When the nearest metal to an H on metal at an O vacancy holding one H (charge +1) in a-In–Ga–Zn–O with cation ratio In:Ga:Zn = 1:2:1 is calculated with LAK ΔSCF on r2SCAN geometries (remark: not checked against measurements; a learned potential made the glass; without the cell's charged background, about 0.2 eV higher per unit of positive charge; some sites include a lasting rearrangement of the glass), the mean shift in Ga 2p core-electron binding energy (ΔCEBE) across 18 sites where the atom is gallium, measured from that element's average in the defect-free film is 0.07 eV, the lowest shift in Ga 2p core-electron binding energy (ΔCEBE) among 18 gallium sites, measured from the gallium mean in the defect-free film is -0.30 eV, the XPS binding-energy shift of Ga 2p from the gallium average in the defect-free film (highest value among 18 sites where the probed atom is Ga) is 0.43 eV, the chemical shift of the Ga 2p binding energy with respect to its average in the defect-free film, averaged over the 15 Ga atoms bound to 3 O and 1 H is 0.07 eV, the chemical shift of the Ga 2p binding energy with respect to its average in the defect-free film, averaged over the 3 Ga atoms bound to 4 O and 1 H is 0.04 eV and the mean shift in Zn 2p core-electron binding energy (ΔCEBE) across 4 sites where the atom is zinc, measured from that element's average in the defect-free film is 0.15 eV.
When the gas-phase dissociative ionization e⁻ + VH(vinyl)3 → V(vinyl)3 + H⁺ + 2 e⁻ is calculated with B2GP-PLYP-D3(BJ)//ωB97X-D3(BJ) (remark: not checked against measurements), the thermochemical threshold at 0 K is 15.65 eV.
When an O atom (bonded to 1 In and 2 Ga; 3.62 Å from the defect) at an O vacancy holding two H (charge 0; as two H on metals; the missing O was bonded to 3 Ga; nearest metals Ga at 2.0 Å, Ga at 2.1 Å, Ga at 2.5 Å, Ga at 3.4 Å and In at 3.5 Å) in amorphous In-Ga mixed oxide with a molar In-to-Ga ratio of 1:5 is calculated with LAK on r2SCAN geometries (remark: such values missed their lab check; a learned potential made the glass), the C_Q(¹⁷O) is 5.18 MHz.
We ran r2SCAN meta-GGA on the Cu-O complex (substitutional Cu and off-center substitutional O on two Ir sites) in iridium (Ir) (space group Fm-3m) (cell with 108 lattice sites, actual separation 2.89 Å, nominal site separation 2.72 Å, 1 bridging host atom, O 3-fold coordinated to Ir) and found that its minimum O-Ir distance is 2.00 Å and its off-centre shift of oxygen relative to its lattice site is 1.09 Å.
When the first transition state in the aqueous cleavage of the Si-H bond of SiH2(GeH3)-H (a cluster model of SiGe) by HF2⁻ with NH4⁺ (3 further explicit waters, etchant at 1 mol/L, its parts already together, associative path; at this point: Si-F forms and 2 H transfers) is calculated with B3LYP-D4/C-PCM, the distance between the central Si and the leaving H is 1.481 Å, the absolute value of the imaginary frequency is 157 1/cm, the r(Si–F, forming) is 2.165 Å and the forming bond–leaving group bond angle is 81 degrees.
When the intermediate species in Cd–Te bond rupture via HF attack on Cd(OH)(H2O)2-TeH (a molecular model of CdTe) in aqueous medium (3 further explicit waters, etchant at 1 mol/L, a path on which the metal first binds the new group; at this point: with the bond whole and a new group other than water on the metal) is calculated with B3LYP-D4/C-PCM, the distance between the central Cd and the leaving Te is 2.740 Å, the d(Cd–F) of the new bond is 2.275 Å and the angle between the newly formed bond and the leaving-group bond is 128 degrees.
When O_Sb at the Sb core of the 90° Shockley partial dislocation in gallium antimonide (GaSb) (space group F-43m) (Burgers vector 1/6⟨112⟩, line along ⟨110⟩, glide plane (111), core structure: glide set, with the double-period reconstruction, one defect per 17.3 Å of line) is calculated with r2SCAN meta-GGA, the nearest-neighbor distance of O at the dislocation core, charge state -1 is 1.94 Å, the Löwdin charge on O at the dislocation core in charge state -1 is -0.68 e, the lowest-energy site to core center distance (q = -1) is 1.1 Å and the excess Voronoi volume of its most stable site in the clean dislocation core, for charge state -1 is 5.1 %.
We ran r2SCAN meta-GGA on an Ag substitutional on Si in α-quartz silicon dioxide (space group P3221) (total magnetic moment 0 μB for q = -1 and 1 μB for q = -2) (remark: this method missed its lab check) and found that its E(1-/2-) - E_VBM is 3.83 eV and its E_CBM - E(1-/2-) is 2.78 eV.